Relaxed structures from a DFT study of the ligand transfer F* + SiCl4 → Cl* + SiFCl3, which hands Cl to a top La atom (originally bonded to 9 F; already with 1 Cl in place of as many F) on LaF3(0001)

They can include metastable forms and reference structures, such as a clean host or a free molecule. Learned potentials proposed many of the starting structures, and made any amorphous part.

A slab (Cl5F80La27Si), relaxed in r2SCAN+rVV10 with the first 24 atoms held:
113
Lattice="12.3864 0 0 6.1932 10.727 0 0 0 27.5" pbc="T T F"
F 9.851 0.834 6.003
F 6.738 0.966 6.004
F 1.99 1.778 6.003
F 3.66 4.408 6.004
F 12.938 4.535 6
F 8.18 5.353 6.004
F 9.845 7.982 6
F 6.738 8.114 6.003
F 14.376 8.937 6
F 10.323 3.577 6.57
F 16.513 7.152 6.57
F 10.322 10.725 6.57
F 0 0 7.025
F 6.193 3.575 7.03
F 12.386 7.151 7.018
La 8.314 2.275 7.205
La 4.007 2.389 7.205
La 12.455 2.486 7.204
La 14.505 5.848 7.205
La 10.198 5.968 7.205
La 6.259 6.062 7.205
La 8.312 9.424 7.204
La 16.392 9.543 7.204
La 12.455 9.638 7.205
F 14.448 3.576 8.003
F 8.259 7.155 8.009
F 14.452 10.722 8.005
F 2.256 0.894 8.42
F 5.843 1.171 8.431
F 10.483 1.508 8.402
F 8.462 4.468 8.414
F 12.025 4.725 8.418
F 4.281 5.086 8.394
F 14.653 8.052 8.416
F 5.845 8.327 8.398
F 10.475 8.674 8.413
F 8.175 2.099 9.614
F 12.655 2.389 9.621
F 3.921 2.608 9.61
F 14.315 5.703 9.594
F 6.471 6.006 9.59
F 10.186 6.193 9.599
F 8.138 9.301 9.632
F 12.667 9.548 9.624
F 16.373 9.767 9.615
F 4.144 0.023 10.413
F 10.308 3.57 10.447
F 4.13 7.142 10.383
F 6.183 3.569 10.621
La 10.298 1.208 10.826
La 12.381 4.726 10.847
La 4.087 4.773 10.793
La 8.273 4.791 10.831
F 12.392 7.161 10.826
La 6.194 8.285 10.808
La 10.292 8.377 10.836
La 14.494 8.363 10.837
F 6.208 10.71 10.832
La 2.105 1.22 10.862
La 6.22 1.159 10.867
F 8.278 7.162 11.205
F 14.436 3.582 11.266
F 14.453 10.704 11.281
F 5.924 5.862 12.045
F 14.585 6.219 12.038
F 4.34 2.169 12.098
F 12.112 2.366 12.098
F 8.248 2.651 12.091
F 10.49 5.72 12.063
F 16.673 9.237 12.086
F 12.055 9.549 12.11
F 8.506 9.851 12.144
F 9.944 0.86 13.171
F 3.784 4.518 13.174
F 8.2 5.257 13.202
F 6.739 8.138 13.16
F 6.535 1.03 13.343
F 2.015 1.703 13.31
F 12.681 4.777 13.315
F 10.149 8.064 13.304
F 14.283 8.553 13.317
F 10.277 3.486 13.707
F 4.252 7.164 13.723
F 4.08 0.135 14.023
F 6.226 10.71 14.146
F 6.214 3.609 14.18
La 6.247 6.044 14.447
La 14.616 6.051 14.428
La 8.329 2.274 14.502
La 4.044 2.516 14.483
La 12.355 2.46 14.512
La 10.293 5.776 14.46
La 8.331 9.427 14.521
La 16.513 9.504 14.475
La 12.263 9.575 14.512
F 12.399 7.121 14.731
F 14.414 3.749 15.114
F 14.441 10.587 15.088
F 8.34 7.087 15.186
F 10.461 1.423 15.577
F 8.556 4.369 15.589
F 4.343 5.128 15.564
F 5.945 8.334 15.559
F 15.173 7.936 15.736
F 10.361 8.89 15.734
F 11.678 4.4 15.757
Cl 2.018 0.991 16.313
Cl 5.954 1.365 16.331
F 12.985 8.863 17.034
Cl 13.726 6.086 17.712
Si 13.657 8.048 18.222
Cl 15.452 8.829 18.657
Cl 12.419 8.247 19.794

A slab (Cl5F80La27Si), relaxed in r2SCAN+rVV10 with the first 24 atoms held:
113
Lattice="12.3864 0 0 6.1932 10.727 0 0 0 27.5" pbc="T T F"
F 9.851 0.834 6.003
F 6.738 0.966 6.004
F 1.99 1.778 6.003
F 3.66 4.408 6.004
F 12.938 4.535 6
F 8.18 5.353 6.004
F 9.845 7.982 6
F 6.738 8.114 6.003
F 14.376 8.937 6
F 10.323 3.577 6.57
F 16.513 7.152 6.57
F 10.322 10.725 6.57
F 0 0 7.025
F 6.193 3.575 7.03
F 12.386 7.151 7.018
La 8.314 2.275 7.205
La 4.007 2.389 7.205
La 12.455 2.486 7.204
La 14.505 5.848 7.205
La 10.198 5.968 7.205
La 6.259 6.062 7.205
La 8.312 9.424 7.204
La 16.392 9.543 7.204
La 12.455 9.638 7.205
F 14.443 3.573 8.013
F 8.255 7.158 8.017
F 14.458 10.723 8.014
F 2.279 0.901 8.405
F 5.844 1.163 8.425
F 10.466 1.515 8.408
F 8.46 4.477 8.4
F 12.026 4.716 8.409
F 4.275 5.085 8.417
F 14.667 8.057 8.406
F 5.835 8.308 8.408
F 10.461 8.683 8.415
F 8.13 2.127 9.612
F 12.652 2.328 9.615
F 3.962 2.624 9.611
F 14.295 5.715 9.593
F 6.474 5.971 9.607
F 10.189 6.212 9.582
F 8.081 9.343 9.626
F 12.68 9.534 9.6
F 16.415 9.786 9.632
F 4.121 7.128 10.348
F 4.153 0.011 10.378
F 10.308 3.583 10.363
La 2.116 1.19 10.836
La 10.288 1.237 10.839
F 6.187 3.578 10.804
La 12.375 4.728 10.827
La 8.289 4.793 10.814
La 6.169 8.282 10.838
La 10.292 8.374 10.839
La 14.491 8.35 10.821
La 6.208 1.154 10.867
La 4.083 4.776 10.851
F 12.389 7.155 10.866
F 18.571 10.717 11.038
F 8.256 7.178 11.234
F 14.425 3.561 11.278
F 14.476 10.709 11.3
F 10.435 5.724 12.014
F 14.62 6.178 12.033
F 4.251 2.149 12.085
F 12.063 2.5 12.068
F 8.37 2.607 12.079
F 5.879 5.981 12.089
F 16.577 9.137 12.102
F 12.113 9.571 12.05
F 8.549 9.774 12.102
F 8.167 5.262 13.156
F 10.233 0.872 13.254
F 6.568 1.061 13.293
F 1.848 1.446 13.26
F 3.77 4.496 13.278
F 12.598 4.89 13.278
F 10.292 8.083 13.291
F 6.564 8.367 13.257
F 14.227 8.452 13.279
F 10.218 3.555 13.677
F 4.184 0.098 13.805
F 4.198 7.035 13.837
F 6.177 3.605 14.19
La 10.282 5.83 14.422
La 14.499 6.014 14.436
La 8.289 2.328 14.508
La 3.971 2.41 14.496
La 12.203 2.435 14.464
La 6.318 6.039 14.511
La 16.518 9.36 14.479
La 8.4 9.63 14.512
La 12.316 9.564 14.451
F 12.36 7.133 14.85
F 18.565 10.722 14.773
F 14.263 3.599 14.974
F 8.367 7.236 15.036
F 14.509 10.603 14.955
F 8.443 4.514 15.534
F 2.498 0.935 15.707
F 10.293 1.762 15.7
F 11.682 4.443 15.698
F 14.97 7.963 15.706
F 5.756 8.121 15.676
F 10.406 9.035 15.715
Cl 5.979 1.256 16.279
Cl 4.24 4.927 16.269
F 6.923 6.423 17.313
Cl 7.728 9.24 17.786
Si 6.665 7.598 18.346
Cl 4.707 7.988 18.534
Cl 7.407 6.951 20.103
